First-principles data

r2SCAN predicts that tantalum cobalt phosphide (TaCo2P2) [P-3m1, trigonal] has an atomic volume of 13.0 Å³/atom.
PBEsol predicts that the Ti-Ta-Au compound Ti2TaAu [Ama2, orthorhombic] (lattice parameters set to Ti2VAu values) has a room-temperature resistivity of 30.3 uOhm cm.
PBEsol predicts that the Nb-W-Au compound Nb2WAu2 [I4/mmm, tetragonal] has an elastic tensor component C33 of 309.0 GPa, an elastic tensor component C44 of 83.95 GPa, a directionally averaged bare plasma frequency of 3.464 eV, a ħω_p,ab of 3.161 eV, an intraband plasma energy for polarisation parallel to the c axis of 4.001 eV and a direction-averaged ρλ of 17.84 10⁻¹⁶ Ω m².
r2SCAN predicts that ordered Hg0.4Zn0.6S0.8Se0.2 [R3m, rhombohedral] (remark: without LO-TO splitting) has a top zone-centre optical mode of 335 cm⁻¹.